Calculated properties

KBaAsO$_{4}$ (Pnma) was studied in r2SCAN shifted to the HSE06 gap, where its refractive index at 589 nm for light polarized along a equals 1.73, its refractive index at 589 nm for light polarized along b equals 1.71 and its n (E ∥ c, λ = 589 nm) equals 1.72.
LiCaUN3 (P21/m) was studied in r2SCAN shifted to the HSE06 gap, where its principal index of refraction at λ = 589 nm with vibration direction 29° from c equals 2.37, its real part of the refractive index at 589 nm with the electric field 42° off the a axis equals 2.67 and its refractive index at 589 nm for light polarized along b equals 2.84.
Within r2SCAN shifted to the HSE06 gap, Ag2ZrTeO6 (R-3) is found to have a n$_{o}$(589 nm) of 2.15 and a n (E ∥ c, λ = 589 nm) of 2.13.
Within r2SCAN+rVV10 shifted to the HSE06 gap, Au(O2)F (C2221) is found to have a refractive index at 589 nm for light polarized along a of 3.83, a refractive index at 589 nm for light polarized along b of 2.94 and a n (E ∥ c, λ = 589 nm) of 3.26.
C$_{28}$H$_{22}$N$_{8}$O$_{6}$ (P-1) was studied in r2SCAN+rVV10 shifted to the HSE06 gap, where its principal index of refraction at λ = 589 nm with vibration direction 27° from c equals 1.52, its refractive index n for 589 nm light polarised nearly normal to the b–c plane equals 1.94 and its RI at 589 nm (vibration direction 21° from b) equals 2.12.
Fe3V2Sb(PO4)6 (R3) was studied in r2SCAN+U shifted to the HSE06 gap, where its n$_{o}$(589 nm) equals 1.79 and its n (E ∥ c, λ = 589 nm) equals 1.74.
NaAcTiO$_{4}$ (P4/nmm) was studied in r2SCAN shifted to the HSE06 gap, where its n$_{o}$(589 nm) equals 2.02 and its n (E ∥ c, λ = 589 nm) equals 2.05.
Co(SO$_{4}$)$_{2}$ (C2/m) was studied in r2SCAN+U+rVV10 shifted to the HSE06 gap, where its refractive index at 589 nm for light polarized along b equals 1.77, its real part of the refractive index at 589 nm with the electric field 32° off the a axis equals 2.47 and its principal index of refraction at λ = 589 nm with vibration direction 41° from c equals 3.65.
LiBaInO$_{3}$ (P2$_{1}$/m) was studied in r2SCAN shifted to the HSE06 gap, where its real part of the refractive index at 589 nm with the electric field 36° off the a axis equals 1.94, its principal index of refraction at λ = 589 nm with vibration direction 18° from c equals 1.96 and its refractive index at 589 nm for light polarized along b equals 1.97.
C$_{6}$H$_{8}$N$_{6}$ (C2/c) was studied in r2SCAN+rVV10 shifted to the HSE06 gap, where its principal index of refraction at λ = 589 nm with vibration direction 19° from c equals 1.53, its refractive index at 589 nm for light polarized along b equals 1.87 and its real part of the refractive index at 589 nm with the electric field 21° off the a axis equals 2.04.
Rb$_{4}$Au$_{2}$BiSb (Amm2) was studied in r2SCAN+rVV10 shifted to the HSE06 gap, where its refractive index at 589 nm for light polarized along a equals 3.94, its refractive index at 589 nm for light polarized along b equals 3.03 and its n (E ∥ c, λ = 589 nm) equals 4.21.
BaSiN$_{2}$ (Pnma) was studied in r2SCAN shifted to the HSE06 gap, where its refractive index at 589 nm for light polarized along a equals 2.37, its refractive index at 589 nm for light polarized along b equals 2.38 and its n (E ∥ c, λ = 589 nm) equals 2.36.
Ba$_{2}$ThO$_{4}$ (Pbam) was studied in r2SCAN shifted to the HSE06 gap, where its refractive index at 589 nm for light polarized along a equals 1.96, its refractive index at 589 nm for light polarized along b equals 1.95 and its n (E ∥ c, λ = 589 nm) equals 1.99.
C$_{3}$H$_{5}$LiO$_{4}$ (P2$_{1}$/c) was studied in r2SCAN+rVV10 shifted to the HSE06 gap, where its principal index of refraction at λ = 589 nm with vibration direction 33° from c equals 1.49, its refractive index at 589 nm for light polarized along b equals 1.55 and its real part of the refractive index at 589 nm with the electric field 49° off the a axis equals 1.57.
BiOAt (P4/nmm) was studied in r2SCAN+rVV10 shifted to the HSE06 gap, where its n$_{o}$(589 nm) equals 3.42 and its n (E ∥ c, λ = 589 nm) equals 2.94.
Ba2CdUS6 (C2/m) was studied in r2SCAN+rVV10 shifted to the HSE06 gap, where its refractive index n at 589 nm for polarisation normal to (100) equals 2.90, its refractive index at 589 nm for light polarized along b equals 2.92 and its n (E ∥ c, λ = 589 nm) equals 2.94.
NaNiRhCl$_{6}$ (P-31c) was studied in r2SCAN+U shifted to the HSE06 gap, where its n$_{o}$(589 nm) equals 2.04 and its n (E ∥ c, λ = 589 nm) equals 1.95.
orthorhombic NaClO4 (Cmcm) was studied in r2SCAN shifted to the HSE06 gap, where its refractive index at 589 nm for light polarized along a equals 1.56, its refractive index at 589 nm for light polarized along b equals 1.57 and its n (E ∥ c, λ = 589 nm) equals 1.55. In the lab, it shows a refractive index of 1.4617 (orthorhombic, single listed value) and a refractive index of 1.4617 (orthorhombic, at 589 nm).
MgSnP$_{2}$O$_{7}$ (P2$_{1}$/c) was studied in r2SCAN shifted to the HSE06 gap, where its refractive index at 589 nm for light polarized along b equals 1.78, its principal index of refraction at λ = 589 nm with vibration direction 4° from c equals 1.79 and its refractive index n for 589 nm light polarised nearly normal to the b–c plane equals 1.83.
Sb(CH$_{3}$)(N$_{3}$)$_{2}$ (P-1) was studied in r2SCAN+rVV10 shifted to the HSE06 gap, where its principal index of refraction at λ = 589 nm with vibration direction 35° from c equals 1.84, its principal index of refraction at λ = 589 nm with vibration direction 55° from c equals 2.03 and its RI at 589 nm (vibration direction 14° from b) equals 2.42.
Within r2SCAN+rVV10 shifted to the HSE06 gap, NbP$_{4}$S$_{10}$Cl$_{5}$ (P-1) is found to have a principal index of refraction at λ = 589 nm with vibration direction 52° from c of 2.47, a RI at 589 nm (vibration direction 51° from b) of 2.55 and a real part of the refractive index at 589 nm with the electric field 12° off the a axis of 2.60.
Ca2Mg(BO3)2 (R-3m) was studied in r2SCAN shifted to the HSE06 gap, where its n$_{o}$(589 nm) equals 1.77 and its n (E ∥ c, λ = 589 nm) equals 1.68.
Tl$_{2}$PaI$_{4}$Br$_{2}$ (C2/m) was studied in r2SCAN+rVV10 shifted to the HSE06 gap, where its real part of the refractive index at 589 nm with the electric field 25° off the a axis equals 2.06, its refractive index at 589 nm for light polarized along b equals 2.10 and its principal index of refraction at λ = 589 nm with vibration direction 12° from c equals 2.13.
Within r2SCAN+U shifted to the HSE06 gap, NiTi$_{2}$O$_{5}$ (C2/c) is found to have a n(589 nm, E ⊥ ab) of 2.33, a refractive index at 589 nm for light polarized along b of 2.35 and a refractive index at 589 nm for light polarized along a of 2.43.
Within r2SCAN shifted to the HSE06 gap, Ag3BiS3 (R3c) is found to have a n$_{o}$(589 nm) of 3.28 and a n (E ∥ c, λ = 589 nm) of 3.18.
C$_{8}$H$_{22}$MnSi$_{2}$ (P-1) was studied in r2SCAN+rVV10 shifted to the HSE06 gap, where its RI at 589 nm (vibration direction 5° from b) equals 1.67, its principal index of refraction at λ = 589 nm with vibration direction 29° from c equals 1.68 and its real part of the refractive index at 589 nm with the electric field 14° off the a axis equals 1.71.
Within r2SCAN+rVV10 shifted to the HSE06 gap, K$_{3}$AlAs$_{2}$ (P-1) is found to have a principal index of refraction at λ = 589 nm with vibration direction 22° from c of 2.60, a RI at 589 nm (vibration direction 27° from b) of 2.75 and a real part of the refractive index at 589 nm with the electric field 29° off the a axis of 3.01.
RbLi₂VSe₄ (I-42m, #121) was studied in r2SCAN+rVV10 shifted to the HSE06 gap, where its n$_{o}$(589 nm) equals 3.18 and its n (E ∥ c, λ = 589 nm) equals 3.20.
Within r2SCAN+rVV10 shifted to the HSE06 gap, Cs$_{2}$ZrBr$_{5}$Cl (I4mm) is found to have a n$_{o}$(589 nm) of 1.96 and a n (E ∥ c, λ = 589 nm) of 1.93.
Within r2SCAN shifted to the HSE06 gap, Tl$_{2}$MnTi$_{2}$S$_{6}$ (C2/m) is found to have a real part of the refractive index at 589 nm with the electric field 13° off the a axis of 2.81, a refractive index at 589 nm for light polarized along b of 3.01 and a principal index of refraction at λ = 589 nm with vibration direction 28° from c of 3.63.
TlAsTe2 (R3m) was studied in r2SCAN+rVV10 shifted to the HSE06 gap, where its n$_{o}$(589 nm) equals 6.76 and its n (E ∥ c, λ = 589 nm) equals 5.66.
Within r2SCAN+rVV10 shifted to the HSE06 gap, RbPuSiS$_{4}$ (P-1) is found to have a principal index of refraction at λ = 589 nm with vibration direction 26° from c of 2.08, a RI at 589 nm (vibration direction 18° from b) of 2.16 and a real part of the refractive index at 589 nm with the electric field 12° off the a axis of 2.20.